At the G0W0@ωB97X-D3(BJ)//ωB97X-D3(BJ) level, gaseous Mo(NtBu)2H (name: bis(tert-butylimido)hydridomolybdenum) (remark: not checked against measurements) shows an electron binding energy of occupied level 13, numbered downward from the highest with degenerate levels taken together of 13.1 eV, an electron binding energy of occupied level 14, numbered downward from the highest with degenerate levels taken together of 13.9 eV, an electron binding energy of occupied level 15, numbered downward from the highest with degenerate levels taken together of 15.1 eV, an electron binding energy of occupied level 16, numbered downward from the highest with degenerate levels taken together of 15.3 eV, an electron binding energy of occupied level 17, numbered downward from the highest with degenerate levels taken together of 15.5 eV and an electron binding energy of occupied level 18, numbered downward from the highest with degenerate levels taken together of 17.6 eV.
At the G0W0@ωB97X-D3(BJ)//ωB97X-D3(BJ) level, gaseous AlMe(Me-amd) (name: (N,N'-dimethylacetamidinato)(methyl)aluminium) (remark: not checked against measurements) shows an electron binding energy of occupied level 13, numbered downward from the highest with degenerate levels taken together of 16.0 eV, an electron binding energy of occupied level 14, numbered downward from the highest with degenerate levels taken together of 16.6 eV, an electron binding energy of occupied level 15, numbered downward from the highest with degenerate levels taken together of 16.8 eV, an electron binding energy of occupied level 16, numbered downward from the highest with degenerate levels taken together of 17.7 eV, an electron binding energy of occupied level 17, numbered downward from the highest with degenerate levels taken together of 21.1 eV and an electron binding energy of occupied level 18, numbered downward from the highest with degenerate levels taken together of 21.5 eV.
According to G0W0@ωB97X-D3(BJ)//ωB97X-D3(BJ), gaseous Ni(PF3)4 (name: tetrakis(trifluorophosphine)nickel) (remark: not checked against measurements) has an electron binding energy of occupied level 13, numbered downward from the highest with degenerate levels taken together of 38.5 eV and an electron binding energy of occupied level 14, numbered downward from the highest with degenerate levels taken together of 40.0 eV.
At the G0W0@ωB97X-D3(BJ)//ωB97X-D3(BJ) level, gaseous Ru(acac) (name: (acetylacetonato)ruthenium) (remark: not checked against measurements; a ground state's spin is unsure) shows an electron binding energy of occupied level 13, numbered downward from the highest with degenerate levels taken together of 14.4 eV, an electron binding energy of occupied level 14, numbered downward from the highest with degenerate levels taken together of 14.9 eV, an electron binding energy of occupied level 15, numbered downward from the highest with degenerate levels taken together of 15.9 eV, an electron binding energy of occupied level 16, numbered downward from the highest with degenerate levels taken together of 16.4 eV, an electron binding energy of occupied level 17, numbered downward from the highest with degenerate levels taken together of 17.5 eV and an electron binding energy of occupied level 18, numbered downward from the highest with degenerate levels taken together of 19.1 eV.